Hf2Ti2NbN5 (space group Imm2), (010) surface, 6.6 Å film / SevenNet-0 (machine-learned potential) / surface formation energy 1.28 J m⁻²
niobium carbide (NbC) (space group F-43m), (110) surface, 3.4-Å-thick slab / PBE / surface formation energy 2.05 J m⁻²; vs experiment: NbC (Fm-3m): mean surface energy 2.35 J/m²